Simulation summary

With DFT-PBEsol, we obtain for CSiO4 (I41md) (+1.2% uniaxial strain along [110]) a CBM effective mass of 0.48 m_0. Calculations on GaAl2PAs2 (Imm2) with DFT-PBE (remark: doubtful) yield a CBM effective mass of 0.22 m_0. Calculations on tetragonal LiInSe$_2$ (lithium indium selenide) (P-4m2, No. 115) with DFT-r2SCAN yield a CBM effective mass of 0.19 m_0. With DFT-PBEsol, we obtain for cubic CaTiO$_3$ (calcium titanate) (Pm-3m, No. 221) (on the lattice of CaZrO3) a CBM effective mass of 0.64 m_0.